Calculated properties

compound & symmetry & case & method & calculated direct band gap [eV] \\
\hline
tetragonal NbInO$_{4}$ & P-4m2 & pressure: 2 GPa & PBE0@PBE & 5.069 \\